DFT results

SrHfPt (P4/nmm), (001) surface, ending in Sr over Pt by r2SCAN meta-GGA -> out-of-plane displacement of outer strontium atoms (positive away from the slab centre) 0.00 angstrom